## hexafluorobutadiene adsorbed on bare AlN(10-10), coverage 1.08 × 10¹⁴ cm⁻², molecular state
RPBE-D3//r2SCAN+rVV10 results
remark: not checked against measurements; at best metastable, as a reacted form is lower in r2SCAN+rVV10
Ead (negative values indicate attraction to the surface): -2.35 eV

## five-coordinate site of α-AlF3(01-12), reaction Al* + 3 F* + PMe3(g) → Al vacancy + AlF3(PMe3)(g) at a top Al atom (originally bonded to 5 F), surface area of 1.92 nm² per cell
RPBE//r2SCAN+rVV10 results
remark: not checked against measurements
total reaction energy per atom removed: 1.93 eV

## RuO adsorbed on Al-terminated RuAl(100) precovered with 20.5 O per nm², 1.07 nm² cell
RPBE//rev-vdW-DF2 results
remark: the same calculation in rev-vdW-DF2 missed its lab check on clean surfaces; the surface itself rearranges; the layer rearranges into a higher form than its reference, and a lower one may exist; the layer has a lower arrangement that the search missed; may include a further rebuilding of the surface
formation energy w.r.t. Ru(s) + H2O(g) + H2(g): 1.96 eV
adsorption energy relative to that on the clean surface (positive = destabilized): 1.11 eV

## OH-terminated amorphous SiO2 (4.1 OH nm⁻²), reaction C2H2N3* + H* → triazole at a full inhibitor layer of 1,2,4-triazole (bound by triazole + OH* → C2H2N3* + H2O; 3.4 per nm²), A = 1.45 nm² per cell
transition-state theory on r2SCAN+rVV10 results
remark: this method missed its lab check on layers' densities and losses; a lower path may exist; one patch of a glass that a learned potential made; the adsorbed product is no minimum; the loss may only thin the layer; the products lie above the transition state; the slab has a lower form
common logarithm of the net per-site reaction rate in s⁻¹ at 150 °C, competition from other reactions ignored: -5.5
common logarithm of the net per-site reaction rate in s⁻¹ at 250 °C, competition from other reactions ignored: -1.1
common logarithm of the net per-site reaction rate in s⁻¹ at 350 °C, competition from other reactions ignored: 1.9
common logarithm of the net per-site reaction rate in s⁻¹ at 450 °C, competition from other reactions ignored: 4.0

## Ga-Zn-O in the amorphous phase (Ga:Zn at. ratio 2:1), O atom (bonded to 1 Ga and 3 Zn; 3.73 Å from the defect) at interstitial H (charge +1; as a hydroxyl; nearest metals Ga at 2.4 Å, Zn at 2.5 Å, Zn at 2.5 Å, Ga at 2.7 Å and Ga at 2.8 Å)
HSE06 on r2SCAN geometries results
remark: such values missed their lab check; a learned potential made the glass
¹⁷O quadrupole coupling C_Q (eQV_zz/h): 2.66 MHz

## dissociation of Rh(acac)2* into Rh(acac)* and acac* on the Rh(111) surface, acac: acetylacetonate
rev-vdW-DF2 results
remark: this method missed its lab check; DFT didn't follow the whole path
activation energy (Ea) relative to the adsorbed reactant state: 1.12 eV

## anosovite-type Ta3N5, Cl interstitial
r2SCAN with HSE06 band edges results
remark: a lower state may be missing
(+/−) level relative to the valence band maximum: 0.82 eV
(+/−) level's depth below the conduction band minimum: 1.45 eV

## bare Ru(0001), N atom (bonded to H and 2 C, and to Ru of the surface) of intact adsorbed HNMe2, coverage 0.99 per nm²
PBEsol ΔSCF on r2SCAN+rVV10 geometries results
remark: its lab check passed, but had no case like this
N 1s XPS peak position on a Fermi-referenced binding-energy scale calibrated with one measured line: 399.92 eV

## In-Ga-O in the amorphous phase (In:Ga at. ratio 3:1), O atom (of a hydroxyl; neighbours Ga at 1.91 Å (which has 5 O), Ga at 1.95 Å (5 O); H at 0.978 Å; 0.98 Å from the defect) at interstitial H (charge +1; as a hydroxyl; nearest metals Ga at 2.4 Å, In at 2.5 Å, Ga at 2.5 Å, In at 2.6 Å and In at 3.3 Å), spectrum broadened by 1 eV, photon energies calibrated using the experimental ZnO peak
r2SCAN with a full core hole results
remark: not checked against measurements; a learned potential made the glass
X-ray absorption cross-section σ at O K-edge peak 1 of 3: 1.38 Mb
O K-edge XAS peak cross-section (peak 2 of 3): 1.07 Mb
photoabsorption cross-section σ at the 3rd of 3 O K-edge peaks: 0.45 Mb

## nitrided SiO2 layer on the basal faces of 4H-SiC, O vacancy (charge +2; 5.4 Å into the amorphous SiO2 from the interface at the Si face (0001) of 4H-SiC; nearest its centre are Si at 2.5 Å, O at 2.5 Å and O at 2.6 Å) in a stack
PBEsol on HSE06 geometries results
remark: atoms' shifts narrowly missed their lab check; one small model of the interface; atoms move off their sites
initial-state O 1s core-electron binding energy shift (ΔCEBE) induced by the defect on one atom lying 2.8 Å from its centre, the higher in value of 2 classes at that radius: 2.57 eV
initial-state shift in the 2p binding energy of one silicon atom caused by the defect centered 2.8 Å away: 1.61 eV
initial-state shift in the 2p binding energy of one silicon atom caused by the defect centered 3.0 Å away: 2.05 eV
initial-state shift in the 1s binding energy of one oxygen atom caused by the defect centered 3.3 Å away: 1.31 eV
initial-state O 1s BE shift due to the defect for the atom with the lower of 2 distinct values 3.4 Å from its center: 0.82 eV
initial-state O 1s core-electron binding energy shift (ΔCEBE) induced by the defect on one atom lying 3.4 Å from its centre, the higher in value of 2 classes at that radius: 2.54 eV

## amorphous InGaZnO4 of low density (5.24 g/cm³), Ga atom (neighbours O at 1.88, 1.90 and 1.92 Å; H at 1.58 Å; nearest metal In at 3.05 Å; 1.58 Å from the defect) at an O vacancy holding one H (charge +1; as H on metal; the missing O was bonded to 2 Ga and 1 Zn; nearest metals Ga at 1.8 Å, Ga at 2.1 Å, Zn at 2.7 Å, In at 3.6 Å and In at 3.9 Å)
HSE06 on r2SCAN geometries results
remark: such values missed their lab check; a learned potential made the glass
⁷¹Ga quadrupole coupling constant (C_Q): -24.1 MHz
ηQ: 0.83

## gas-phase EI fragmentation pathway BH2(PH3) + e⁻ → BH(PH3) + H⁺ + 2e⁻
PBE0-D3(BJ)//ωB97X-D3(BJ) results
remark: not checked against measurements
thermochemical threshold at 0 K: 17.69 eV

## In-Ga-O in the amorphous phase (In:Ga at. ratio 1:1), In atom (bonded to 5 O; to 6 O without the defect; 2.68 Å from the defect) at an O vacancy (charge +2; the missing O was bonded to 4 In; nearest metals In at 2.1 Å, In at 2.2 Å, In at 2.5 Å, In at 2.7 Å and Ga at 3.7 Å)
LAK on r2SCAN geometries results
remark: such values missed their lab check, which had only other elements; a learned potential made the glass
¹¹⁵In NQCC (C_Q): -159 MHz

## sinoite (Si2N2O), B interstitial, minimum-energy geometry along the jump path
r2SCAN results
remark: not checked against measurements
lowest diagonal component of the elastic dipole tensor in its principal axes, for charge state -1 and a Fermi level at the valence band edge (positive if it swells the crystal): 4.3 eV
second-largest principal value of the elastic dipole tensor Pij at q = -1 with the Fermi level at the valence band edge (positive sign for expansion): 9.6 eV
highest elastic dipole principal value for the defect with charge -1, Fermi level at the top of the valence band (expansion positive): 21.6 eV

## amorphous Si3N4 with surface densities of 4.3 NH2 and 4.3 NH per nm², tris(cyclopentadienyl)lanthanum adsorbed, surface cell area 1.16 nm², p = 10 Pa
transition-state theory on r2SCAN+rVV10 results
remark: not checked against measurements; one patch of a glass that a learned potential made; the slab has a lower form
log10 of the equilibrium fractional coverage by the intact molecule at 250 °C, ignoring reactions: -0.9

## Cl_O in amorphous In-Ga-Zn-O (In:Ga:Zn = 4:2:3), O site with O–In bonds of 2.05, 2.10 and 2.11 Å before defect formation, εF at the CBM, μ = ½E(Cl2) and ½E(O2)
HISS results
remark: a learned potential made the glass; not checked against measurements; one site in one model
energy required to form the defect in charge state +1: 2.29 eV

## reaction Ni(CH2CHCH2)(Cp)* → Ni(CH2CHCH2)* + (Cp)* on Si-terminated NiSi2(111)
optB88-vdW//rev-vdW-DF2 results
remark: this method puts whole depositions too far uphill
reaction energy at infinite separation of the adsorbed species: -1.20 eV

## isolated Pt atom on a suspended pristine 1H-MoTe2 monolayer
r2SCAN+rVV10 results
remark: this method missed its lab check
Eb at the lowest-energy site, relative to the free atom (positive = bound): 4.12 eV
ETS − E_free atom for penetration through the sheet: -2.70 eV
energy relative to bulk Pt at its deepest site: 1.99 eV
transition-state energy for passing through the sheet, relative to bulk Pt: 3.41 eV

## BaZrO3 with the perovskite structure, I4/mcm, stress-free, axes apc ≤ bpc ≤ cpc
r2SCAN+rVV10 results
remark: not checked against measurements; its symmetry isn't settled; from finite fields, so perhaps 2-3% low
electronic contribution to the permittivity along a: 4.48
ε∞ along b: 4.49
c-axis electronic dielectric constant: 4.50

## fluorinated monoclinic ZrO2(-111), with 18.0 F per nm², ligand transfer F* + AlCl(CH3)2 → Cl* + AlF(CH3)2, which hands Cl to a top Zr atom (originally bonded to 5 F and 3 O), 1.33 nm² cell
RPBE//r2SCAN+rVV10 results
remark: r2SCAN+rVV10 missed its lab check on barriers; a higher saddle may lie on the way; the barrier may be largely the molecule's release from another site; the starting site has a lower form; the surface is metastable, as it has a lower form
Ea from the adsorbed state: 0.73 eV
transition-state energy relative to the separated reactants: 0.69 eV
energy barrier of the back reaction from the adsorbed products: 0.43 eV

## Cl-transfer step from adsorbed SiCl2(CH3)2 to the W(110) surface, SiCl2(CH3)2* → SiCl(CH3)2* + Cl*
optB88-vdW//rev-vdW-DF2 results
remark: not checked against measurements
reaction energy at infinite separation of the adsorbed species: -1.74 eV

## In-Ga-Zn oxide (amorphous, 2:1:1 metal atomic ratio), Ga atom (bonded to 4 O at 1.81 to 1.88 Å), pristine, quenched model 6
LAK on r2SCAN geometries results
remark: such values missed their lab check; a learned potential made the glass
⁷¹Ga quadrupole coupling constant (C_Q): 11.7 MHz

## VAl3 (space group I4/mmm), (103) surface, outer planes as cut: Al/Al/Al/V at depths of 0.0/0.6/1.1/1.7 Å, axes: 3.8 × 3.8 × 8.3 Å
RPBE//rev-vdW-DF2 results
remark: not checked against measurements
workfunction: 3.7 eV

## amorphous HfO2 with 6.7 F per nm², surface Hf atom (bonded to 3 O and 3 F, and to O of the adsorbate; 2.5 Å below the adsorbate-free surface's top heavy atom) beside reacted acetic acid (split into C2H3O2 (on Hf) and H (on O)), coverage 0.84 per nm²
r2SCAN+rVV10 results
remark: one small patch, and a learned potential made the glass; the surface is metastable, as it has a lower form; other products may be lower
d_min(Hf–O): 2.02 Å
longest Hf–O bond: 2.17 Å
d_min(Hf–F): 2.11 Å
longest Hf–F bond: 2.25 Å
Hf(surface)-O(adsorbate) bond distance: 2.13 Å